Computed values

compound  symmetry  case  method  remark  result
In5Al3P7As  Cm, monoclinic  -  GFN1-xTB (tight binding)  -  incompressibility 68 GPa
Janus SnSSe  -  ultrathin sheet, 4 layers  LDA  doubtful  VBM depth below vacuum 6.41 eV
PdNiTe4  C2/m, monoclinic  (010) surface, 8.0 Å film  GGA-PBE  -  specific surface energy 0.54 J/m^2
TaNbO3Se  P31m  -  MACE-MPA-0 (machine-learned potential)  doubtful: it includes the strain energy of another functional's geometry  E_f -1.86 eV/atom